Q: What does r2SCAN give for YNiIn2 in Cmcm?
A: The rms displacement at 298 K (Y, a) is 0.088 Å, the rms displacement at 298 K (Y, b) is 0.087 Å, the rms displacement at 298 K (Y, c) is 0.089 Å, the rms displacement at 298 K (Ni, a) is 0.084 Å, the rms displacement at 298 K (Ni, b) is 0.098 Å and the rms displacement at 298 K (Ni, c) is 0.087 Å.